Calculated properties

We ran PET-MAD-S 1.6 (machine-learned potential) on Cd2Hg2MgSe5 in C2, no. 5 and found that its bulk modulus is 47 GPa.